First-principles data

compound, space group, case, functional, remark, E_f [eV]
RhNiAl2, P4/mmm, "neutral Al-on-Ni antisite (next to 8 Al, 1 Ni and 5 Rh), 24-atom cell, from the pure elements", DFT-HSE06, doubtful: it includes the strain energy of another functional's geometry, 1.70
Ga₇As₆Sb, "I4̄m2, #119", "neutral gallium monovacancy (site 4 of 4), 28-atom cell, μi = μi(pure element)", AM05, doubtful: it includes the strain energy of another functional's geometry, 3.31
rubidium copper trichloride, "C2/c, #15", "neutral chlorine monovacancy (site 2 of 3), 40-atom cell, μi = μi(pure element)", MACE-MPA-0 (machine-learned potential), -, 0.82
GaZnCu₂Te₄, "I4̄2m, #121", "neutral copper monovacancy, 32-atom cell, μi = μi(pure element)", BEEF-vdW, doubtful: it includes the strain energy of another functional's geometry, 0.63
SnHfS₂Te₂, "P3̄m1, #164", "neutral tellurium monovacancy, 24-atom cell, μi = μi(pure element)", vdW-DF2, -, 2.74
Hf7TaC6N2, Cm, "neutral Hf vacancy (site 1 of 7), 48-atom cell, from the pure elements", PET-MAD-S 1.6 (machine-learned potential), -, 5.67
ordered PbS₀.₆₂₅Se₀.₃₇₅, "P1̄, #2", "neutral hydrogen in an interstitial position, 32-atom cell, μi = μi(pure element)", DFT-PBEsol, doubtful, 0.88
Al₃BP₂As₂, "R3m, #160", "neutral boron monovacancy, 32-atom cell, μi = μi(pure element)", SevenNet-0 (machine-learned potential), -, -0.23
Cd3ZnSeTe3, Pm, "neutral Cd vacancy (next to 1 Se and 3 Te), 32-atom cell, from the pure elements", DFT-HSE06, doubtful: it includes the strain energy of another functional's geometry, 3.26
ZnTiZr₄, "Cmmm, #65", "neutral titanium-on-zinc antisite defect, 36-atom cell, μi = μi(pure element)", r²SCAN+rVV10, -, 0.62
ordered PdGa₀.₂₅Al₀.₇₅, "R3, #146", "neutral palladium-on-gallium antisite defect, 32-atom cell, μi = μi(pure element)", vdW-DF3-opt2, doubtful: it includes the strain energy of another functional's geometry, 1.18
AlTaTi₆C₄, "P6̄m2, #187", "neutral oxygen in an interstitial position, 48-atom cell, μi = μi(pure element)", DFT-PBEsol, -, -5.13
SnGe₅Si₈, "Cm, #8", "neutral germanium monovacancy (next to 1 Ge, 1 Si and 2 Sn), 42-atom cell, μi = μi(pure element)", DFT-HSE06, doubtful: it includes the strain energy of another functional's geometry, 2.16
Nb4Pt5Sn5, I-4, "neutral Pt vacancy (8-fold site), 28-atom cell, from the pure elements", MS0, doubtful: it includes the strain energy of another functional's geometry, 4.69
TaCo2Al5, I4/mmm, "neutral Co vacancy, 40-atom cell, from the pure elements", DFT (LDA), doubtful: it includes the strain energy of another functional's geometry, 1.47
In₂PdHf, "P4/mmm, #123", "neutral indium-on-palladium antisite defect, 32-atom cell, μi = μi(pure element)", r²SCAN+SOC, doubtful: it includes the strain energy of another functional's geometry, 2.16
BaNi4Au8, I4/mmm, "neutral Ni-on-Au antisite (14-fold site), 26-atom cell, from the pure elements", DFT-PBEsol, doubtful: it relaxed to a cell whose proportions differ from the given one's by over 8%, 0.71
AlGa₅AsSb₅, "Pm, #6", "neutral aluminum-on-gallium antisite defect (site 1 of 5), 24-atom cell, μi = μi(pure element)", DFT-PBEsol, -, -0.05
PtAu8Ag6, R-3, "neutral Au vacancy (next to 6 Ag and 7 Au), 30-atom cell, from the pure elements", vdW-DF2, doubtful: it includes the strain energy of another functional's geometry, -0.97
Ti₅RbSe₈, "C2/m, #12", "neutral titanium monovacancy (site 3 of 3), 28-atom cell, μi = μi(pure element)", DFT-PBEsol, doubtful: it relaxed to a cell whose proportions differ from the given one's by over 8%, 2.51
Al₆RhIr₃, "P3m1, #156", "neutral aluminum monovacancy (site 5 of 6), 30-atom cell, μi = μi(pure element)", optB88-vdW, doubtful: it includes the strain energy of another functional's geometry, 2.77
AlGa₂BAs₄, "P4̄2m, #111", "neutral arsenic monovacancy, 64-atom cell, μi = μi(pure element)", rev-vdW-DF2, doubtful: it includes the strain energy of another functional's geometry, 2.19
Si₆CGe₅, "P1, #1", "neutral germanium monovacancy (site 3 of 3), 36-atom cell, μi = μi(pure element)", r²SCAN+rVV10, -, 2.58
Cd2SSe, R3m, "neutral Se vacancy (site 1 of 4), 48-atom cell, from the pure elements", PET-MAD-S 1.6 (machine-learned potential), -, 2.89
NbHf₂TiC₄, "R3m, #160", "neutral hafnium-on-niobium antisite defect, 32-atom cell, μi = μi(pure element)", DFT-HSE06, doubtful: it includes the strain energy of another functional's geometry, -0.66
Al₆N₅P, "P31m, #157", "neutral nitrogen-on-aluminum antisite defect (site 2 of 3), 36-atom cell, μi = μi(pure element)", WC, doubtful: it includes the strain energy of another functional's geometry, 9.58
ZnFe₁₄Ge, "Cmmm, #65", "neutral iron monovacancy (site 1 of 6), 32-atom cell, μi = μi(pure element)", PET-OMat-S (machine-learned potential), -, 2.05
GaInPAs, "R3m, #160", "neutral arsenic monovacancy (site 2 of 4), 48-atom cell, μi = μi(pure element)", vdW-DF-C09, doubtful: it includes the strain energy of another functional's geometry, 1.72
GaKSb₄, "Pnma, #62", "neutral antimony monovacancy (site 3 of 4), 48-atom cell, μi = μi(pure element)", r²SCAN+D3(BJ)-ATM, -, 1.71
Ga3Al5P5As3, Cm, "neutral P vacancy (site 1 of 5), 32-atom cell, from the pure elements", PBEsol+D3(BJ), doubtful: it includes the strain energy of another functional's geometry, 3.45
Ga₃B₅N₄As₄, "Cm, #8", "neutral gallium-on-arsenic antisite defect (site 3 of 4), 32-atom cell, μi = μi(pure element)", r²SCAN+rVV10, doubtful: it includes the strain energy of another functional's geometry, 0.97
In5AlP6, Pmm2, "neutral P vacancy (site 3 of 4), 24-atom cell, from the pure elements", DFT-HSE06, doubtful: it includes the strain energy of another functional's geometry, 2.91